compound	space group	theory	remark	net moment [μB/atom]	observed
ScF3 (scandium trifluoride)	P6/mmm, #191	r2SCAN+rVV10	-	0.00	-
Zr2TaTe6	C2/m	r2SCAN+rVV10	-	0.00	-
Ca3Ni4Mn(SO4)8	C2/m, #12	r2SCAN+U	the magnetic order is undecided	0.02	-
trigonal hafnium molybdate	P-3m1, #164	HSE06	-	0.00	-
BaAg2GeTe4	I-42m, #121	r²SCAN	-	0.00	-
ilmenite-type NiMnO3	-	r²SCAN	-	0.20	saturation moment per atom 0.14 μB (ilmenite, approximate, per formula unit)
Ga2SiTe	P-4m2, #115	r2SCAN+rVV10	-	0.00	-
ZrTiS6	Pm, #6	optB86b-vdW	-	0.00	-
La2SnTe	R-3m, #166	r2SCAN+rVV10	-	0.00	-
ZrTa2N	P4/nmm, #129	PBEsol	-	0.00	-
LiLa(CO3)2	C2/c, #15	r²SCAN	-	0.00	-
SrAg2Bi2	P4/nmm	r2SCAN+rVV10	-	0.00	-